Ta7Ni in I4/mmm, on the lattice of V7Ni by PBEsol → spectral reflectance at 589 nm 71.78 %, refractive index n (λ = 589 nm) 4.055, optical constant k at λ = 589 nm 5.650, refractive index n (λ = 193 nm) 2.339, optical constant k at λ = 193 nm 2.700
ordered TiS0.5Se1.25Te0.25 in No. 156, at the lattice parameters of Zr4S2Se5Te by rev-vdW-DF2 → spectral reflectance at 589 nm 36.66 %, refractive index n (λ = 589 nm) 2.614, optical constant k at λ = 589 nm 1.857, refractive index n (λ = 193 nm) 1.308, optical constant k at λ = 193 nm 1.121
CuTa in No. 221 by r2SCAN → spectral reflectance at 589 nm 51.83 %, refractive index n (λ = 589 nm) 3.118, optical constant k at λ = 589 nm 2.989, refractive index n (λ = 193 nm) 1.635, optical constant k at λ = 193 nm 2.316
tausonite (strontium titanate), strained +4.5% in shear between [001] and [110] by PBEsol (remark: doubtful: two programs disagree under PBEsol) → spectral reflectance at 589 nm 24.09 %, optical constant k at λ = 193 nm 0.748
YAsTe in Pnma, +1.5% shear strain between [001] and [100] by PBEsol (remark: doubtful) → spectral reflectance at 589 nm 34.21 %, optical constant k at λ = 589 nm 1.589
MoAsF6 in R-3 by PBEsol → spectral reflectance at 589 nm 12.82 %, refractive index n (λ = 589 nm) 2.031, optical constant k at λ = 589 nm 0.363, refractive index n (λ = 193 nm) 1.662, optical constant k at λ = 193 nm 0.438
NbTi2Si3C6 in P3m1 by r2SCAN+rVV10 → spectral reflectance at 589 nm 37.18 %, refractive index n (λ = 589 nm) 3.903, optical constant k at λ = 589 nm 0.901, refractive index n (λ = 193 nm) 1.730, optical constant k at λ = 193 nm 1.776
Sr2Pt4Si3 in I-4m2 by r2SCAN-L (remark: doubtful: the k-mesh, or the interpolation on it, may be too coarse) → spectral reflectance at 589 nm 50.38 %, refractive index n (λ = 589 nm) 2.478, optical constant k at λ = 589 nm 2.807